First-principles data

r2SCAN predicts that TiFePd14 [P4/mmm, No. 123] has a shortest Ti–Pd bond length of 2.70 Å, a shortest Fe–Pd bond length of 2.71 Å and a smallest palladium–palladium separation d_min of 2.71 Å.
r2SCAN+U+rVV10 predicts that CuSeO3 [C2/m] has a shortest Se–O bond length of 1.69 Å and a shortest Cu–O bond length of 1.92 Å.
r2SCAN predicts that Sc6Co2Rh [Immm, No. 71] has a smallest cobalt–cobalt separation d_min of 2.10 Å, a shortest Sc–Co bond length of 2.51 Å and a shortest Sc–Rh bond length of 2.69 Å.
r2SCAN gives Hf5MnZn4 [P4/mmm] a shortest Hf–Mn bond length of 2.74 Å and a shortest Hf–Zn bond length of 2.83 Å.
r2SCAN+U predicts that Li2Fe2SiO6 [C222] has a shortest Si–O bond length of 1.62 Å, a shortest Fe–O bond length of 1.85 Å and a shortest Li–O bond length of 2.01 Å.
r2SCAN gives Ba2CuAlF9 [P21, No. 4] a shortest Al–F bond length of 1.75 Å, a shortest Cu–F bond length of 1.87 Å and a shortest Ba–F bond length of 2.63 Å.
r2SCAN predicts that V8Sn [I4/mmm] has a smallest vanadium–vanadium separation d_min of 2.41 Å and a shortest V–Sn bond length of 2.77 Å.
r2SCAN predicts that Fr2In4O7 [P-31m, No. 162] has a shortest In–O bond length of 2.08 Å and a shortest Fr–O bond length of 3.20 Å.
r2SCAN+U predicts that Ba2BiMnO6 [Fm-3m, No. 225] has a shortest Mn–O bond length of 1.97 Å, a shortest Bi–O bond length of 2.15 Å and a shortest Ba–O bond length of 2.92 Å.
r2SCAN gives Bi2InO5 [Pnma, No. 62] a shortest In–O bond length of 2.09 Å and a shortest Bi–O bond length of 2.15 Å.
r2SCAN gives La4Ru3 [C2/m, No. 12] a smallest ruthenium–ruthenium separation d_min of 2.60 Å and a shortest La–Ru bond length of 2.69 Å.
r2SCAN predicts that Sr2CdZn4Sn3 [P-4m2, No. 115] has a shortest Zn–Sn bond length of 2.64 Å, a shortest Cd–Zn bond length of 2.77 Å and a shortest Sr–Sn bond length of 3.45 Å.
r2SCAN+rVV10 gives Ag(O2)F2 [C2/m, No. 12] a smallest oxygen–oxygen separation d_min of 1.21 Å and a shortest Ag–F bond length of 2.11 Å.
r2SCAN+U+rVV10 gives Cs2MnBr4Cl2 [I4/mmm, No. 139] a shortest Mn–Cl bond length of 2.30 Å, a shortest Mn–Br bond length of 2.49 Å and a shortest Cs–Cl bond length of 3.67 Å.
r2SCAN predicts that Y2Ag4Zn3 [Fmmm, No. 69] has a smallest zinc–zinc separation d_min of 2.61 Å, a smallest silver–silver separation d_min of 2.73 Å and a shortest Y–Ag bond length of 3.05 Å.
r2SCAN+rVV10 predicts that C29H28O4 [I-4] has a shortest C–H bond length of 1.08 Å, a shortest C–O bond length of 1.36 Å and a smallest carbon–carbon separation d_min of 1.39 Å.